Computed values

- cubic Rb<sub>3</sub>SO<sub>4</sub>F [P-43m]: mBJ (remark: doubtful) harmonic mean of the directional hole effective masses 6.293 m_0
- trigonal Hf<sub>2</sub>ZrS<sub>2</sub>Se<sub>4</sub> [P3m1]: MS1 harmonic mean of the directional hole effective masses 0.284 m_0